[HSE06 on r²SCAN geometries] amorphous oxide of In and Ga in the atomic ratio 1:2, O atom (bonded to 3 Ga at 1.91 to 2.00 Å), defect-free, quenched sample 3 (remark: such values missed their lab check; a learned potential made the glass): quadrupole coupling C_Q of ¹⁷O = 5.74 MHz
[r²SCAN] amorphous oxide of In and Zn in the atomic ratio 2:1, O atom (bonded to 4 In; 2.78 Å from the defect) at an O vacancy holding two H (charge 0; as two H on metals; the missing O was bonded to 4 In; nearest metals In at 1.9 Å, In at 2.1 Å, In at 2.4 Å, In at 2.6 Å and In at 3.4 Å) (remark: such values missed their lab check; a learned potential made the glass): quadrupole coupling C_Q of ¹⁷O = -2.59 MHz, field-gradient asymmetry η = 0.52
[HSE06 on r²SCAN geometries] amorphous oxide of In and Ga in the atomic ratio 1:1, O atom (neighbours Ga at 1.88 Å (which has 4 O), In at 2.04 Å (4 O), In at 2.18 Å (5 O); 2.31 Å from the defect) at an O vacancy holding one H (charge +1; as H on metal; the missing O was bonded to 3 In and 1 Ga; nearest metals In at 2.0 Å, In at 2.1 Å, Ga at 2.4 Å, In at 2.6 Å and In at 3.8 Å) (remark: such values missed their lab check; a learned potential made the glass): quadrupole coupling C_Q of ¹⁷O = 6.65 MHz, field-gradient asymmetry η = 0.11
[r²SCAN] amorphous oxide of Ga and Zn in the atomic ratio 5:1, O atom (bonded to 1 Ga and 2 Zn; 3.30 Å from the defect) at interstitial H (charge -1; as a hydroxyl; nearest metals Ga at 2.5 Å, Ga at 2.5 Å, Ga at 2.5 Å, Zn at 2.6 Å and Ga at 3.2 Å) (remark: such values missed their lab check; a learned potential made the glass; metals trap two of the electrons): quadrupole coupling C_Q of ¹⁷O = 5.35 MHz, field-gradient asymmetry η = 0.69